Simulation summary

We ran r²SCAN on LuIr2 in Fd-3m and found that its E<sub>f</sub> is -0.86 eV/atom.

When cubic perovskite calcium titanate is calculated with HSE, the E<sub>f</sub> is -3.22 eV/atom. Experimentally, CaTiO3 (Pnma) has a formation enthalpy of -1660.6 kJ/mol (298 K).

When Bi<sub>2</sub>Ba<sub>3</sub>TeO<sub>9</sub> in P-3c1 is calculated with MS2, the E<sub>f</sub> is -2.02 eV/atom.

When 1T-iron(II) iodide is calculated with r²SCANh, the E<sub>f</sub> is -0.58 eV/atom. As measured, it has a formation enthalpy of -27 kcal/mol (298 K).

When neodymium ditelluride in P4/nmm is calculated with SCAN, the E<sub>f</sub> is -1.41 eV/atom.

When Al<sub>3</sub>Ni<sub>2</sub>Ce in P6/mmm is calculated with vdW-DF-cx, the E<sub>f</sub> is -0.58 eV/atom.

We ran HSE on α-sodium molybdate and found that its E<sub>f</sub> is -2.07 eV/atom. Measurements on it find a formation enthalpy of -364 kcal/mol (298 K).

We ran revPBE+D3 on In<sub>2</sub>Eu<sub>3</sub>P<sub>4</sub> in Pnnm and found that its E<sub>f</sub> is -0.90 eV/atom.

We ran vdW-DF3-opt2 on chrome carbide in Pnma and found that its E<sub>f</sub> is -0.19 eV/atom. Experiment gives Cr3C2 (Pnma) a formation enthalpy of -85.35 kJ/mol, or -0.1769 eV/atom.

When hexagonal tantalum diboride is calculated with HSE06+D3, the E<sub>f</sub> is -0.81 eV/atom. Experimentally, it has a formation enthalpy of -209.2 kJ/mol (298 K).

We ran PET-OMATPES (a learned potential that was trained on r²SCAN), at its own relaxed structure and not DFT's on niobium nitride in Fm-3m and found that its E<sub>f</sub> is -0.96 eV/atom. In experiments on NbN (phase not stated), the formation enthalpy is -56.2 kcal/mol (298 K).

We ran OFR2 on chalcopyrite cadmium silicon phosphide and found that its E<sub>f</sub> is -0.24 eV/atom. In experiments on it, the formation enthalpy is -108.8 kJ/mol.

We ran revPBE+D3 on mercuric sulfate in Pmn2<sub>1</sub> and found that its E<sub>f</sub> is -0.97 eV/atom. In the lab, it shows a formation enthalpy of -166.6 kcal/mol (291 K).

When B20 manganese monosilicide is calculated with r²SCAN, the E<sub>f</sub> is -0.33 eV/atom. Measurements on it find a formation enthalpy of -58.8 kJ/mol (298 K).

When CaV2O6 in C2/m is calculated with r²SCAN+rVV10, the E<sub>f</sub> is -2.84 eV/atom. When it is measured, the formation enthalpy is -2330 kJ/mol (298 K).

When nickel tantalate in P4<sub>2</sub>/mnm is calculated with MS2, the E<sub>f</sub> is -2.50 eV/atom.